Calculated properties

With rev-vdW-DF2, we obtain for ordered Hf0.5Ti0.5N (#123) a bulk modulus of 274 GPa.
With GGA-PBE, we obtain for rock-salt AlSb (Fm-3m) a bulk modulus of 62 GPa. In experiments on AlSb (F-43m), the bulk modulus is 58.17 GPa.
With SevenNet-l3i5 (machine-learned potential), we obtain for TaCrC2 (R-3m) a bulk modulus of 309 GPa.
Calculations on ordered Cd0.4Zn0.6Te (#160) with Stillinger-Weber (force field) yield a bulk modulus of 49 GPa.
Calculations on ordered MnSe0.5Te0.5 (#187) with PET-OMat-S (machine-learned potential) yield a bulk modulus of 31 GPa.
With LDA, we obtain for PtSn (#221) (constrained to the CoSn lattice) a bulk modulus of 441 GPa.
With GGA-PBEsol, we obtain for MgGeN2 (#166) (constrained to the MgSnN2 lattice) a bulk modulus of 83 GPa.
With PET-OMat-S (machine-learned potential), we obtain for MnNi2Sb (P42/mmc) (remark: not the ground state) a bulk modulus of 121 GPa.
Calculations on TiGe2S2O4 (#1) with SevenNet-l3i5 (machine-learned potential) yield a bulk modulus of 25 GPa.
Calculations on AgGaCl4 (C2/m) with MACE-MPA-0+D3(BJ) (machine-learned potential) yield a bulk modulus of 18 GPa.
Calculations on wurtzite InAs with GGA-PBEsol yield a bulk modulus of 56 GPa. In experiments on InAs (4-coordinated, F-43m), the bulk modulus is 59.2 GPa.
With PET-OMat-S (machine-learned potential), we obtain for Zr2W2C3 (#160) a bulk modulus of 242 GPa.
With SevenNet-l3i5 (machine-learned potential), we obtain for CrFeSTe (#156) (remark: doubtful: it relaxed to a cell whose proportions differ from the given one's by over 8%) a bulk modulus of 52 GPa.
With MACE-MPA-0 (machine-learned potential), we obtain for LiAgSe (#216) (constrained to the LiAgS lattice) a bulk modulus of 77 GPa.
With PET-OMat-S (machine-learned potential), we obtain for ZrTaSi4 (#22) a bulk modulus of 149 GPa.
Calculations on Co2MoVP4 (#187) with MACE-MPA-0 (machine-learned potential) yield a bulk modulus of 206 GPa.